CrBiTe2 (R-3m), at 4.5 GPa | PBEsol+DMFT | largest lasting moment of a d shell in the paramagnet 2.928 μB | largest instantaneous moment of a d shell 3.224 μB
BrCl3W (C2/m), pressurized to 2 GPa | r2SCAN+rVV10 | calculated smallest direct gap 0.428 eV
ordered AlP0.2As0.4Sb0.4 (I-4m2), at the lattice parameters of Ga5PAs2Sb2 | PET-OMAD-S+D3(BJ) (machine-learned potential) | shear modulus (Hill average) 31.12 GPa | Young's modulus (Hill average) 81.64 GPa | elastic constant C11 118.6 GPa | elastic constant C12 38.46 GPa | elastic constant C13 60.03 GPa | elastic constant C33 96.43 GPa
intermetallic Mg5RhAg (P4/mmm) | AM05 | bulk modulus 61 GPa
Pb2ZnF6 (I4/mmm), on the lattice of Ba2ZnF6 | HSE | calculated band gap 5.20 eV
intermetallic Cu4Fe3Ni (P-4m2) | OFR2 (remark: doubtful: it includes the strain energy of another functional's geometry) | formation energy 0.12 eV/atom
intermetallic Ti12FeCo3 (C2/m), under biaxial strain of -3% in the (001) plane | EAM (force field) | volume 15.4 Å³/atom
intermetallic Ir2PtCu (P4/mmm) | r²SCAN | density of states within about 0.2 eV of the Fermi level 1.046 states/eV per atom | mean Fermi velocity 3.969 10⁵ m/s
C12H12Br4CuN2 (P-1), pressurized to 2 GPa | r²SCAN | density of states within about 0.4 eV of the Fermi level 0.082 states/eV per atom
VW4Si3 (I4/mcm) | PET-OMAD-S (machine-learned potential) | volume 13.8 Å³/atom
Cs2SnPbSe6 (P1), +2% biaxial strain in the (001) plane | GGA-PBEsol | volume 35.6 Å³/atom
brownmillerite In2O5Sr2, under biaxial strain of -1.6% in the (100) plane | PBE0 | calculated band gap 2.95 eV